First-principles data

With RPBE ΔSCF on r2SCAN+rVV10 geometries, we obtain for a surface Ni atom (bonded to 6 Al and 3 Ni, and to S of the adsorbate; 0.1 Å below the adsorbate-free surface's top heavy atom) beside intact adsorbed thiophene on bare (110) face of NiAl (θ = 1.08 nm⁻²) (remark: its lab check passed, but had no case like this) an EB(Ni 2p3/2) (EF = 0, calibrated to one experimental line) of 852.85 eV and a XPS chemical shift of Ni 2p3/2 from the substrate component of -0.02 eV. Calculations on a surface Ni atom (bonded to 4 Si, and to 2 C of the adsorbate; 0.2 Å above the adsorbate-free surface's top heavy atom) beside intact adsorbed benzene on bare Pnma-NiSi(010) (shortest cell edge along b) (θ = 0.89 nm⁻²) with PBEsol ΔSCF on r2SCAN+rVV10 geometries (remark: its lab check passed, but had no case like this; the thin slab distorts; the surface is metastable, as it has a lower form; its calibration, in a metal, may not carry over) yield an EB(Ni 2p3/2) (EF = 0, calibrated to one experimental line) of 853.13 eV.